| Crystal | Space group | Case | Theory | Remark | Result |
|---|---|---|---|---|---|
| ZnPdYb | Pnma | - | HSE | - | N(E) within ~0.4 eV of EF 0.336 states/eV per atom |
| In3Pd2PtY3 | P31m | H_i^{0}, 27-atom supercell | r2SCAN+SOC | - | N(E) within ~0.4 eV of EF 0.570 states/eV per atom |
| Pt6CrSb | P4/mmm | V_Pt^{0} (next to 2 Cr, 8 Pt and 2 Sb), 32-atom supercell | TM | - | N(E) within ~0.4 eV of EF 0.846 states/eV per atom; spin polarization around the Fermi energy 45.60 %; total spin magnetic moment of the cell 13.59 Bohr magnetons; highest spin moment of any atom 3.016 Bohr magnetons |
| AuNi2Ta | Fmmm | - | r²SCAN | - | N(E) within ~0.4 eV of EF 0.752 states/eV per atom; isotropic shear modulus μ (Hill approximation) 53.29 GPa; Young's modulus E in the Hill approximation 148.3 GPa; Poisson's ratio from the Hill-averaged bulk and shear moduli 0.391; longitudinal sound velocity vl (polycrystalline) 4.464 km s⁻¹; polycrystalline transverse sound velocity 1.886 km s⁻¹ |
| Sc3Y5 | P4mm | - | HSE | - | N(E) within ~0.4 eV of EF 1.457 states/eV per atom |
| AlAu | P-31m | - | r²SCAN | - | N(E) within ~0.4 eV of EF 0.190 states/eV per atom |
| MoTa4S3Se7 | Cm | Cl_S (site 1 of 3), site fraction 1/9 | MS1 | doubtful: the cells may differ in a second way, such as a distortion that only some of them made, so their differences needn't come from the stated change | N(E) within ~0.4 eV of EF 0.498 states/eV per atom |
| triclinic IrTe2 | P-1 | - | GGA-PBEsol | - | N(E) within ~0.4 eV of EF 0.405 states/eV per atom |
| Sn3AlZr5 | P63/mcm | B_Al, site fraction 1/4 | r2SCAN+SOC | - | N(E) within ~0.4 eV of EF 0.623 states/eV per atom |
| Ga5AgCa6 | Cmmm | V_Ca^{0} (next to 2 Ag and 6 Ga), 36-atom supercell | r²SCAN | - | N(E) within ~0.4 eV of EF 0.488 states/eV per atom |
| Au2RhNb2 | Immm | - | DFT-LDA | - | N(E) within ~0.4 eV of EF 0.730 states/eV per atom |
| β-W-type InNb3 | - | Bi_Nb, site fraction 1/24 | HSE03 | - | N(E) within ~0.4 eV of EF 0.853 states/eV per atom |
| Pa3As4 | I-43d | - | r2SCAN+rVV10 | - | N(E) within ~0.4 eV of EF 1.614 states/eV per atom |
| MnCo2Ge | Fm-3m | Ag substituting for Mn, 1 in 8 | GGA-PBEsol | - | N(E) within ~0.4 eV of EF 0.535 states/eV per atom; spin polarization around the Fermi energy 38.16 %; total spin magnetic moment of the cell 34.18 Bohr magnetons; highest spin moment of any atom 2.965 Bohr magnetons |
| BaPt2Al2 | I4/mmm | Pd substituting for Pt, 25% Pd | WC | - | N(E) within ~0.4 eV of EF 0.519 states/eV per atom |
| Ni9VMg2 | P4/mmm | Ta_V, site fraction 1/4 | r²SCAN | doubtful: the average over energy may be far from the value at the Fermi level itself, and can even change the other way | N(E) within ~0.4 eV of EF 0.657 states/eV per atom; spin polarization around the Fermi energy -49.81 % |
| RuMoWV | F-43m | Mo_W^{0}, 32-atom supercell | DFT-LDA | - | N(E) within ~0.4 eV of EF 1.055 states/eV per atom |
| RhCo3Ni2Al6 | C2/m | - | GGA-PBEsol | - | N(E) within ~0.4 eV of EF 0.515 states/eV per atom; spin polarization around the Fermi energy 6.01 %; highest spin moment of any atom 0.389 Bohr magnetons |
| SnZr4PN2 | P-6m2 | V_Sn^{0}, 32-atom supercell | r2SCAN+D3(BJ) | - | N(E) within ~0.4 eV of EF 0.377 states/eV per atom |
| Cu3NiSr2Si2 | P3m1 | Si_Cu^{0} (site 1 of 3), 32-atom supercell | r²SCAN | - | N(E) within ~0.4 eV of EF 0.384 states/eV per atom |
| FeCo7Pd4 | P3m1 | Zn substituting for Co (site 1 of 7), 3.57% Zn | GGA-PBEsol | - | N(E) within ~0.4 eV of EF 1.085 states/eV per atom; spin polarization around the Fermi energy -55.92 %; total spin magnetic moment of the cell 61.03 Bohr magnetons; highest spin moment of any atom 2.501 Bohr magnetons |
| Ni3PdB2 | Fmm2 | Pd_Ni^{0} (site 2 of 2), 36-atom supercell | GGA-PBEsol | - | N(E) within ~0.4 eV of EF 0.575 states/eV per atom |
| WV2Si5Ge | C2 | - | HSE | - | N(E) within ~0.4 eV of EF 0.266 states/eV per atom; mixing enthalpy with respect to C222 V2WSi6 and C222 V2WGe6 18.52 meV per atom |
| Y2HfN3 | P-3m1 | Ta substituting for Hf, 1 in 4 | r²SCAN | - | N(E) within ~0.4 eV of EF 0.216 states/eV per atom |
| InNb15 | Pm-3m | N_i^{0}, 32-atom supercell | r²SCAN | - | N(E) within ~0.4 eV of EF 0.983 states/eV per atom |
| PdHfTe4 | P-3m1 | Cl_Te (next to 3 Pd), site fraction 1/16 | rVV10 | - | N(E) within ~0.4 eV of EF 0.445 states/eV per atom |
| CrTiTaC3 | Cm | Mn substituting for Cr (site 2 of 2), 1 in 4 | r²SCAN | - | N(E) within ~0.4 eV of EF 0.225 states/eV per atom; spin polarization around the Fermi energy -4.05 %; total spin magnetic moment of the cell 0.337 Bohr magnetons; highest spin moment of any atom 2.533 Bohr magnetons |
| G-phase Al12Mn | - | Pb_Al, site fraction 1/24 | GGA-PBEsol | - | N(E) within ~0.4 eV of EF 0.327 states/eV per atom |
| WMo2VSe8 | Pmm2 | neutral W interstitial, 24-atom cell | MS-PBEl | - | N(E) within ~0.4 eV of EF 0.248 states/eV per atom; spin polarization around the Fermi energy 41.26 %; total spin magnetic moment of the cell 4.013 Bohr magnetons; highest spin moment of any atom 1.988 Bohr magnetons |
| SnAuPd2Sb | P3m1 | Ga_Sn, site fraction 1/6 | r²SCAN | - | N(E) within ~0.4 eV of EF 0.355 states/eV per atom |
| Hf3CN2 | P4/mmm | - | r²SCAN | - | N(E) within ~0.4 eV of EF 0.239 states/eV per atom |
| Pd3PtSe8 | C2/m | Se_Pd^{0} (site 2 of 2), 36-atom supercell | rVV10 | - | N(E) within ~0.4 eV of EF 0.396 states/eV per atom |